First-principles data

V₅RhCd₂ (P4̄m2, tetragonal)
functional: MACE-MPA-0 (machine-learned potential)
elastic constant C44: 10.07 GPa
ν (Hill average): 0.410